Computed values

AlMeCl2 adsorbed on α-quartz SiO2(0001) with 9.7 geminal silanols per nm² (coverage 0.70 per nm², intact) was studied in r²SCAN+rVV10, where its d_min(Al_ads-O_surf) equals 1.90 Å, its shortest H-bond distance r(H···Cl), surface O-H donor equals 2.16 Å, its largest Δd(Al-Cl) on adsorption equals 0.074 Å, its largest Δd(Al-C) on adsorption equals 0.007 Å and its largest Δd(C-H) on adsorption equals 0.004 Å. Within vdW-DF2, AlCl3 on the 0.5 ML threefold-O (2×1) precovered Mo(110) surface (molecular adsorbate, areal density 0.89 nm⁻²) (remark: at best metastable, as a reacted form is lower in r2SCAN+rVV10) is found to have a d_min(Al_ads-O_surf) of 1.83 Å. AlMe3 adsorbed on TiN(111), with a full layer of O in the places of the next N, and H on one O in three (coverage 1.08 per nm², intact) was studied in r²SCAN+rVV10 (remark: an idealized termination), where its d_min(Al_ads-O_surf) equals 1.91 Å and its largest Δd(Al-C) on adsorption equals 0.041 Å. adsorption system of AlF3 on hydroxylated Al2O3(0001) (α phase), 15.3 bridging OH nm^-2 (molecular adsorbate, areal density 0.73 nm⁻²) was studied in r²SCAN+rVV10, where its d_min(Al_ads-O_surf) equals 1.82 Å, its shortest H-bond distance r(H···F), surface O-H donor equals 1.82 Å and its largest Δd(Al-F) on adsorption equals 0.054 Å. AlMe2Cl adsorbed on AlN(10-10), with one OH on each top Al and one H on each top N (molecular adsorbate, areal density 1.08 nm⁻²) was studied in r²SCAN+rVV10 (remark: the surface is metastable, as it has a lower form), where its d_min(Al_ads-O_surf) equals 1.87 Å, its shortest H-bond distance r(H···Cl), surface O-H donor equals 2.30 Å, its largest Δd(Al-Cl) on adsorption equals 0.107 Å and its largest Δd(Al-C) on adsorption equals 0.023 Å. Within rev-vdW-DF2, AlMeCl2 adsorbed on Ir(111), with a quarter layer of O in fcc hollows (2×2) (molecular adsorbate, areal density 0.98 nm⁻²) (remark: at best metastable, as a reacted form is lower in r2SCAN+rVV10) is found to have a d_min(Al_ads-O_surf) of 1.83 Å. AlCl3 adsorbed on Si(111), with one OH on each top Si atom (coverage 0.87 per nm², intact) was studied in r²SCAN+rVV10 (remark: an idealized termination), where its d_min(Al_ads-O_surf) equals 1.83 Å, its shortest H-bond distance r(H···Cl), surface O-H donor equals 2.19 Å and its largest Δd(Al-Cl) on adsorption equals 0.086 Å. AlMe3 adsorbed on aminated monoclinic HfO2(001), with 3.8 bridging NH2 and 3.8 bridging OH per nm² (coverage 0.95 per nm², intact) was studied in r²SCAN+rVV10 (remark: the surface is metastable, as it has a lower form), where its d_min(Al_ads-O_surf) equals 1.89 Å, its largest Δd(Al-C) on adsorption equals 0.055 Å and its largest Δd(C-H) on adsorption equals 0.014 Å.